Relaxed structures from a DFT study of Mg on Al's site at the Al core of the 30° Shockley partial in AlP (F-43m)

They can include metastable forms and reference structures, such as a clean host or a free molecule. Learned potentials proposed many of the starting structures, and made any amorphous part.

The defect in the dipole's cell (Al287MgP288, charge +1), relaxed in r2SCAN:
576
Lattice="20.7067 -18.9869 0.9243 19.6401 18.9869 -0.847 0 0 15.4947" pbc="T T T"
P 12.066 9.082 -0.367
Al 14.319 9.87 -0.25
Al 27.741 9.87 -0.301
P 16.6 5.92 -0.199
P 23.321 5.913 -0.164
Al 18.839 6.705 -0.166
Al 25.545 6.708 -0.22
P 18.814 9.074 -0.184
P 25.519 9.072 -0.225
Al 21.05 9.861 -0.177
P 14.341 12.242 -0.232
Al 16.588 13.031 -0.156
Al 23.284 13.018 -0.175
P 21.161 2.752 -0.083
Al 23.384 3.546 -0.107
Al 16.667 3.555 -0.131
P 21.054 12.23 -0.147
P 16.655 15.406 -0.07
P 23.311 15.388 -0.103
Al 14.694 0.403 0.04
Al 21.287 0.385 0.04
Al 18.904 16.2 -0.049
P 12.532 -0.444 0.127
Al 25.945 -2.778 0.22
P 30.426 -3.521 0.306
Al 12.556 -2.818 0.272
Al 10.36 -6.076 0.448
Al 30.507 -5.883 0.437
P 10.397 -3.752 0.452
P 8.102 -6.762 0.572
Al 5.884 -2.794 0.68
Mg 32.8 -2.803 0.753
P 5.932 -0.412 0.813
Al 3.774 0.427 0.917
P 39.801 -0.408 1.024
P 33.125 -0.32 1.126
Al 37.581 0.392 1.08
P 4.088 2.782 1.155
Al 6.364 3.551 1.222
P 6.42 5.922 1.323
Al 33.372 3.647 1.384
P 33.361 5.999 1.444
Al 31.129 0.678 1.475
Al 8.683 6.685 1.498
Al 10.944 9.906 1.545
P 9.253 -0.592 1.611
P 11.03 2.714 1.606
P 31.116 2.966 1.592
P 13.215 5.917 1.646
Al 28.882 6.763 1.608
P 28.873 9.117 1.622
Al 13.269 3.547 1.721
P 26.672 5.936 1.715
Al 15.464 6.704 1.724
P 15.449 9.074 1.697
Al 24.4 9.859 1.718
P 24.397 12.226 1.746
P 17.797 2.758 1.827
P 24.507 2.755 1.838
Al 20.03 3.547 1.841
Al 26.709 3.572 1.76
P 19.965 5.914 1.778
Al 22.196 6.703 1.77
P 22.17 9.071 1.756
Al 17.692 9.864 1.751
P 17.709 12.236 1.78
Al 19.948 13.026 1.8
P 20.007 15.4 1.879
Al 22.241 16.203 1.859
P 15.723 -0.399 2.03
P 22.436 -0.408 1.982
P 29.138 -0.384 1.968
Al 11.359 0.386 1.981
Al 17.944 0.394 1.985
Al 24.657 0.388 1.961
P 18.094 -16.214 2.118
Al 20.331 -15.416 2.082
P 20.328 -3.559 2.106
Al 15.852 -2.767 2.133
Al 22.561 -2.776 2.111
P 20.394 -13.043 2.162
Al 22.636 -12.255 2.171
Al 15.955 -12.221 2.216
P 15.945 -9.858 2.246
P 22.657 -9.88 2.2
Al 18.18 -9.078 2.201
Al 24.902 -9.097 2.242
P 18.153 -6.711 2.187
P 24.894 -6.72 2.217
Al 20.388 -5.928 2.171
P 13.634 -3.57 2.23
P 27.089 -3.547 2.206
Al 29.347 -2.782 2.216
Al 13.676 -5.94 2.268
Al 27.141 -5.932 2.279
Al 9.226 -2.896 2.302
P 29.41 -9.913 2.378
Al 11.47 -9.102 2.376
P 11.455 -6.743 2.409
P 31.67 -6.689 2.409
Al 6.981 -5.978 2.517
Al 33.941 -5.928 2.634
P 7 -3.614 2.567
Al 7.242 0.396 2.622
P 34.041 -3.582 2.779
Al 36.258 -2.801 2.822
P 2.748 -0.407 2.865
Al 0.537 0.402 2.916
P 36.426 -0.407 2.998
Al 34.247 0.48 3.056
P 7.544 2.716 3.143
P 34.411 2.831 3.32
Al 32.25 6.756 3.407
Al 9.826 3.461 3.479
P 9.82 5.854 3.462
P 30.005 6.013 3.539
P 12.066 9.078 3.505
Al 29.975 3.674 3.551
Al 12.064 6.692 3.561
P 25.525 9.085 3.646
Al 14.322 9.857 3.629
Al 27.748 9.889 3.567
P 14.406 2.752 3.696
P 27.816 2.788 3.712
Al 16.656 3.542 3.746
P 16.595 5.91 3.675
P 23.323 5.919 3.706
Al 18.837 6.701 3.709
Al 25.545 6.719 3.654
P 18.818 9.071 3.689
Al 21.054 9.862 3.697
P 14.345 12.227 3.65
P 21.069 12.235 3.725
Al 16.591 13.024 3.721
Al 23.301 13.029 3.698
P 21.161 2.754 3.786
Al 23.38 3.552 3.765
P 16.676 15.399 3.821
P 23.362 15.406 3.767
Al 18.912 16.198 3.834
P 19.088 -0.406 3.914
P 25.776 -0.409 3.926
Al 14.539 0.394 3.933
Al 21.303 0.388 3.901
Al 27.968 0.435 3.872
P 21.434 -16.211 4.014
Al 23.683 -15.414 4.024
Al 19.202 -2.773 4.034
P 12.279 -0.409 4.047
Al 17.011 -15.394 4.071
P 17.049 -13.025 4.143
P 23.752 -13.043 4.111
Al 19.286 -12.241 4.106
P 19.293 -9.87 4.137
Al 21.533 -9.088 4.133
P 21.513 -6.716 4.116
Al 17.033 -5.931 4.126
Al 23.756 -5.937 4.14
P 16.978 -3.563 4.065
P 23.695 -3.563 4.072
Al 25.933 -2.781 4.109
Al 26.003 -12.259 4.174
P 26.034 -9.881 4.191
Al 14.83 -9.086 4.195
P 14.806 -6.723 4.188
P 28.296 -6.705 4.241
P 30.567 -3.479 4.232
Al 12.492 -2.773 4.15
P 12.601 -9.881 4.282
Al 28.286 -9.095 4.291
Al 10.306 -5.915 4.329
Al 30.548 -5.887 4.321
P 10.258 -3.509 4.34
P 8.095 -6.735 4.443
Al 5.96 -2.791 4.548
Al 32.869 -2.801 4.638
P 6.227 -0.415 4.639
Al 3.961 0.394 4.763
P 39.742 -0.408 4.899
P 33.083 -0.397 4.964
Al 37.531 0.403 4.953
P 4.121 2.764 5.02
Al 6.384 3.541 5.078
P 6.43 5.916 5.184
Al 33.364 3.656 5.289
P 33.354 6.003 5.338
Al 8.687 6.685 5.364
Al 10.946 9.894 5.421
Al 31.108 0.642 5.488
P 10.986 2.683 5.506
P 31.119 2.935 5.478
P 13.204 5.897 5.523
Al 28.872 6.773 5.486
P 28.868 9.125 5.488
Al 13.246 3.521 5.605
Al 26.691 3.578 5.65
P 26.664 5.941 5.587
Al 15.458 6.689 5.599
Al 22.199 6.7 5.644
P 15.45 9.06 5.572
P 22.171 9.068 5.629
Al 17.694 9.856 5.624
Al 24.399 9.854 5.594
P 24.394 12.22 5.624
P 17.803 2.755 5.697
P 24.491 2.757 5.71
Al 20.034 3.545 5.714
P 19.968 5.912 5.651
P 17.716 12.229 5.651
Al 19.955 13.023 5.67
P 20.022 15.398 5.749
Al 22.254 16.208 5.72
P 15.74 -0.406 5.84
P 29.098 -0.4 5.849
Al 17.956 0.392 5.826
Al 24.618 0.391 5.837
P 22.407 -0.411 5.857
P 18.084 -16.212 5.996
Al 20.324 -15.413 5.959
P 20.389 -13.04 6.036
Al 22.631 -12.248 6.046
Al 20.384 -5.932 6.048
P 20.32 -3.562 5.986
Al 15.851 -2.773 5.988
Al 22.552 -2.779 5.99
Al 15.952 -12.223 6.098
P 15.942 -9.86 6.127
P 22.656 -9.876 6.073
Al 18.177 -9.081 6.079
Al 24.903 -9.094 6.118
P 18.149 -6.713 6.067
P 24.897 -6.718 6.091
Al 13.679 -5.946 6.124
P 13.635 -3.579 6.061
P 27.108 -3.55 6.073
Al 29.365 -2.778 6.126
Al 11.238 0.375 6.066
P 29.411 -9.913 6.25
Al 11.468 -9.107 6.217
P 11.456 -6.75 6.212
Al 27.145 -5.933 6.158
P 31.669 -6.7 6.295
Al 6.978 -5.989 6.404
Al 9.199 -2.891 6.404
Al 33.93 -5.938 6.495
P 6.98 -3.63 6.48
P 33.969 -3.551 6.606
Al 36.246 -2.789 6.674
P 2.769 -0.399 6.666
Al 0.55 0.403 6.742
Al 7.12 0.418 6.711
P 36.399 -0.407 6.877
Al 34.194 0.425 6.99
P 7.506 2.753 7.038
P 9.208 -0.583 7.083
P 34.393 2.791 7.199
P 9.812 5.869 7.337
Al 32.233 6.776 7.293
Al 9.803 3.48 7.367
Al 29.972 3.674 7.442
P 29.993 6.02 7.404
Al 12.063 6.693 7.435
P 12.068 9.079 7.381
Al 27.74 9.871 7.444
P 16.604 5.912 7.547
Al 25.542 6.709 7.537
P 25.518 9.073 7.523
Al 14.322 9.861 7.493
P 14.347 12.24 7.508
P 14.431 2.755 7.566
P 27.807 2.785 7.577
Al 16.67 3.549 7.616
Al 23.379 3.546 7.65
P 23.319 5.913 7.584
Al 18.843 6.7 7.582
P 18.82 9.069 7.563
Al 21.054 9.857 7.571
P 21.06 12.226 7.6
Al 16.598 13.024 7.588
Al 23.289 13.016 7.572
P 23.319 15.387 7.644
Al 27.918 0.424 7.743
P 21.157 2.752 7.665
P 16.664 15.4 7.672
Al 18.915 16.202 7.695
P 19.055 -0.402 7.795
P 25.73 -0.411 7.78
Al 14.696 0.402 7.787
Al 21.281 0.385 7.783
P 21.44 -16.213 7.879
Al 16.991 -15.41 7.95
Al 23.69 -15.417 7.885
P 16.957 -3.557 7.94
P 23.698 -3.567 7.94
Al 19.185 -2.77 7.908
P 12.534 -0.445 7.874
P 17.042 -13.038 8.02
P 23.755 -13.045 7.975
Al 26.008 -12.27 8.042
Al 19.279 -12.249 7.982
P 19.292 -9.878 8.01
Al 21.531 -9.092 8.009
P 21.513 -6.721 7.989
Al 17.021 -5.926 8.001
Al 23.754 -5.939 8.014
Al 12.557 -2.818 8.019
Al 25.936 -2.777 7.979
P 26.035 -9.89 8.063
Al 14.818 -9.078 8.072
P 14.789 -6.712 8.065
P 28.293 -6.712 8.118
P 30.558 -3.489 8.123
P 12.581 -9.85 8.159
Al 28.286 -9.102 8.166
Al 10.359 -6.076 8.195
Al 30.543 -5.891 8.207
P 10.397 -3.752 8.199
P 8.102 -6.762 8.317
Al 5.89 -2.795 8.427
Al 32.833 -2.735 8.527
P 5.934 -0.412 8.559
Al 3.776 0.427 8.662
P 39.791 -0.405 8.755
Al 37.568 0.394 8.813
P 32.978 -0.36 8.874
P 4.09 2.782 8.902
Al 6.365 3.551 8.969
P 6.42 5.922 9.07
Al 33.313 3.627 9.163
P 33.351 5.985 9.201
Al 8.682 6.683 9.245
P 31.084 2.923 9.33
Al 10.944 9.891 9.299
P 9.254 -0.593 9.359
P 11.03 2.712 9.353
P 13.216 5.913 9.393
Al 28.876 6.771 9.363
P 15.455 9.064 9.435
P 28.868 9.125 9.368
Al 13.27 3.544 9.468
Al 26.718 3.562 9.538
P 19.967 5.912 9.529
P 26.67 5.931 9.466
Al 15.467 6.696 9.468
Al 22.199 6.701 9.522
P 22.172 9.069 9.506
Al 17.696 9.859 9.496
Al 24.401 9.858 9.469
P 17.715 12.232 9.524
P 24.398 12.226 9.495
Al 19.953 13.024 9.544
P 28.999 -0.428 9.647
P 17.799 2.756 9.577
P 24.506 2.755 9.59
Al 20.032 3.544 9.593
P 20.016 15.398 9.619
Al 22.247 16.203 9.603
P 22.414 -0.411 9.73
Al 11.36 0.385 9.729
Al 17.948 0.393 9.735
Al 24.628 0.388 9.718
Al 20.327 -15.418 9.828
P 20.317 -3.564 9.85
P 15.725 -0.399 9.778
P 18.089 -16.218 9.863
P 20.39 -13.046 9.908
Al 22.633 -12.258 9.918
P 22.654 -9.885 9.947
Al 18.174 -9.084 9.95
P 18.148 -6.716 9.934
Al 20.382 -5.933 9.917
P 27.086 -3.567 9.943
Al 15.851 -2.767 9.881
Al 22.548 -2.78 9.855
Al 31.056 0.645 9.921
Al 15.942 -12.231 9.969
P 15.941 -9.866 9.994
Al 24.899 -9.102 9.99
P 24.888 -6.728 9.963
Al 13.676 -5.939 10.016
Al 27.134 -5.941 10.033
P 13.634 -3.569 9.978
Al 29.33 -2.757 9.993
P 29.409 -9.915 10.127
Al 11.466 -9.098 10.127
Al 9.227 -2.897 10.051
P 11.454 -6.74 10.156
P 31.67 -6.704 10.172
Al 6.983 -5.979 10.265
P 7.002 -3.615 10.316
Al 33.934 -5.946 10.361
P 33.984 -3.567 10.425
Al 7.242 0.395 10.37
Al 36.256 -2.791 10.54
P 2.746 -0.407 10.606
P 36.454 -0.416 10.729
Al 0.534 0.401 10.654
Al 34.238 0.368 10.819
P 7.543 2.715 10.89
P 34.392 2.759 11.053
Al 9.825 3.459 11.226
P 9.819 5.851 11.209
Al 32.238 6.759 11.156
Al 30.028 3.683 11.309
P 29.995 6.03 11.285
Al 12.064 6.686 11.309
P 12.067 9.07 11.255
Al 27.748 9.89 11.317
P 14.407 2.752 11.445
P 16.595 5.911 11.424
Al 25.55 6.716 11.406
P 18.817 9.072 11.438
P 25.526 9.083 11.397
Al 14.323 9.847 11.359
Al 21.054 9.863 11.445
P 14.351 12.212 11.367
Al 23.3 13.03 11.446
P 21.165 2.753 11.539
P 27.854 2.759 11.456
Al 16.656 3.542 11.495
Al 23.387 3.548 11.521
P 23.326 5.917 11.458
Al 18.836 6.701 11.457
P 21.067 12.237 11.474
Al 16.591 13.022 11.46
P 16.671 15.396 11.539
P 23.359 15.407 11.516
Al 27.961 0.374 11.62
Al 18.908 16.197 11.564
P 19.091 -0.406 11.668
P 25.743 -0.412 11.673
Al 14.541 0.394 11.681
Al 21.307 0.387 11.66
P 21.434 -16.213 11.757
Al 16.978 -15.421 11.815
Al 23.682 -15.416 11.77
P 16.978 -3.563 11.813
P 23.677 -3.572 11.808
Al 19.202 -2.773 11.783
Al 25.91 -2.78 11.839
P 12.28 -0.408 11.795
P 17.04 -13.045 11.889
P 23.752 -13.045 11.857
Al 19.275 -12.252 11.853
Al 26.002 -12.261 11.922
P 19.287 -9.88 11.883
P 26.034 -9.883 11.939
Al 14.829 -9.086 11.943
Al 21.527 -9.095 11.88
P 14.806 -6.722 11.935
P 21.506 -6.723 11.862
Al 17.033 -5.931 11.874
Al 23.747 -5.943 11.885
Al 12.493 -2.772 11.899
P 12.602 -9.876 12.029
Al 28.286 -9.095 12.042
P 28.297 -6.706 11.989
P 30.569 -3.465 11.977
Al 10.306 -5.913 12.077
Al 30.546 -5.871 12.079
P 10.259 -3.508 12.089
P 8.095 -6.734 12.192
Al 5.959 -2.792 12.297
Al 32.888 -2.786 12.382
P 6.223 -0.416 12.386
Al 3.955 0.393 12.51
Al 31.133 0.633 12.534
P 39.755 -0.412 12.64
Al 37.545 0.393 12.7
P 33.199 -0.439 12.789
P 4.118 2.762 12.767
Al 6.382 3.538 12.825
P 6.427 5.913 12.932
Al 33.346 3.64 13.011
P 33.362 5.996 13.072
Al 8.685 6.681 13.111
P 31.14 2.898 13.219
Al 28.876 6.776 13.23
P 28.869 9.129 13.241
Al 10.941 9.897 13.167
P 10.985 2.683 13.254
P 13.203 5.897 13.272
P 26.672 5.93 13.335
Al 15.455 6.695 13.346
P 15.444 9.068 13.317
Al 24.399 9.855 13.341
P 17.803 2.758 13.446
Al 13.246 3.522 13.353
Al 26.723 3.56 13.376
P 19.967 5.914 13.4
Al 22.199 6.701 13.392
P 22.17 9.069 13.378
Al 17.688 9.861 13.371
P 17.708 12.234 13.399
P 24.392 12.221 13.373
Al 19.947 13.027 13.416
P 24.511 2.754 13.462
Al 20.035 3.546 13.463
P 20.009 15.401 13.492
Al 22.243 16.208 13.467
P 15.741 -0.405 13.589
P 22.422 -0.41 13.619
P 29.194 -0.366 13.555
Al 17.957 0.393 13.578
Al 24.64 0.386 13.598
P 18.085 -16.217 13.732
Al 20.321 -15.416 13.701
P 20.323 -3.561 13.734
Al 15.853 -2.772 13.737
Al 22.556 -2.779 13.736
P 20.388 -13.043 13.782
Al 22.629 -12.251 13.792
Al 15.951 -12.224 13.839
P 22.652 -9.879 13.819
Al 18.178 -9.08 13.826
P 18.151 -6.712 13.814
P 24.89 -6.723 13.834
Al 20.385 -5.931 13.795
P 13.637 -3.578 13.809
P 27.073 -3.552 13.789
Al 29.313 -2.74 13.838
Al 11.236 0.375 13.813
P 15.945 -9.86 13.873
Al 24.899 -9.097 13.864
Al 13.68 -5.945 13.871
Al 27.136 -5.93 13.9
P 29.409 -9.918 13.997
Al 11.469 -9.104 13.963
P 11.457 -6.747 13.96
P 31.669 -6.704 14.04
Al 6.977 -5.989 14.153
Al 33.946 -5.956 14.216
P 6.978 -3.63 14.229
P 34.028 -3.626 14.246
Al 9.197 -2.891 14.152
Al 36.239 -2.807 14.401
P 2.767 -0.4 14.416
Al 0.547 0.4 14.493
Al 7.117 0.417 14.458
P 36.461 -0.423 14.636
Al 34.278 0.44 14.709
P 9.206 -0.583 14.83
P 7.504 2.752 14.786
P 34.424 2.81 14.917
Al 32.243 6.777 15.021
Al 9.801 3.481 15.114
Al 30.004 3.67 15.13
P 9.812 5.868 15.085
P 30.006 6.018 15.149
Al 12.061 6.697 15.183
P 14.43 2.756 15.314
P 27.838 2.786 15.326
Al 28.011 0.425 15.445
P 19.06 -0.401 15.546
P 25.804 -0.405 15.541
P 21.436 -16.214 15.624
Al 23.686 -15.42 15.632
Al 17.01 -15.399 15.689
P 23.751 -13.049 15.722
Al 19.286 -12.242 15.728
P 21.517 -6.716 15.737
Al 17.024 -5.924 15.748
P 16.962 -3.555 15.688
P 23.704 -3.561 15.688
Al 19.191 -2.768 15.657
P 17.053 -13.028 15.763
Al 26.003 -12.276 15.789
P 19.296 -9.872 15.758
P 26.025 -9.899 15.81
Al 14.821 -9.076 15.816
Al 21.535 -9.088 15.756
P 14.792 -6.709 15.812
Al 23.758 -5.935 15.759
P 12.585 -9.849 15.902
Al 28.274 -9.114 15.912
P 28.272 -6.735 15.859
